DFT results

Formula  Symmetry  Functional  Lowest zone-center optical phonon frequency (negative if imaginary) [cm-1]
Ba2AlO4  I4/mmm  SevenNet-l3i5 (machine-learned potential)  92.09